Pd8NbTa2 in C2/m by DFT-r2SCAN -> electric field gradient Vzz at Ta 3.68 ×10²¹ V/m², EFG asymmetry parameter η at the Ta site 0.35, magnitude of CQ(Ta) 282 MHz, highest zero-field quadrupole resonance frequency of the Ta nuclei 59.7 MHz, electric field gradient Vzz at Nb -2.96 ×10²¹ V/m², EFG asymmetry parameter η at the Nb site 0.38
ThMg2 in Fd-3m by DFT-r2SCAN -> G 20.7 GPa, elastic modulus (E) 54.6 GPa, negative ratio of transverse to axial strain 0.32, density 5.95 g/cm^3, bulk modulus under hydrostatic loading 51.2 GPa, elastic anisotropy index Aᵁ 0.20
BaSr2Al9 in R-3m by DFT-r2SCAN -> G 35.8 GPa, elastic modulus (E) 88.2 GPa, negative ratio of transverse to axial strain 0.23, density 3.41 g/cm^3, bulk modulus under hydrostatic loading 54.8 GPa, elastic anisotropy index Aᵁ 0.14
LiPbUCl6 in P-31c by r²SCAN+U -> first-neighbor distance r(Li–Cl) 2.60 angstrom, first-neighbor distance r(U–Cl) 2.77 angstrom, first-neighbor distance r(Pb–Cl) 2.91 angstrom
ScSnTe in P4/nmm by r²SCAN+rVV10 -> absorptive part of the interband relative permittivity at 3 eV 17, absorptive part of the interband relative permittivity at 5 eV 7.5
Ga2Cu5Ba in Immm by DFT-r2SCAN -> average Bader volume per Ba atom 24.2 Å3, average Bader volume per Cu atom 15.7 Å3, average Bader volume per Ga atom 17.4 Å3
V6RuGe in Pm-3 by DFT-r2SCAN (remark: metallic, and in good metals electrons carry most of the heat) -> ratio of bulk to shear moduli (K/G) 2.29, P-wave velocity VP 6.77 km/s, shear sound velocity 3.55 km/s, mean acoustic wave velocity 3.97 km/s, Debye temperature θD 499 K, minimum lattice thermal conductivity 1.4 W m⁻¹ K⁻¹
MnAgO3 in Im-3 by r²SCAN+U -> absorptive part of the interband relative permittivity at 3 eV 7.1, absorptive part of the interband relative permittivity at 5 eV 4.3